{"formula": "AuGaTeS (0 1 0)", "sg": "#9", "xc": "r2SCAN+rVV10", "surface energy per unit area [J/m²]": 0.46}
{"formula": "chalcopyrite LiInSe2", "sg": "I-42d", "case": "(101) surface", "xc": "r2SCAN+rVV10", "surface energy per unit area [J/m²]": 0.58}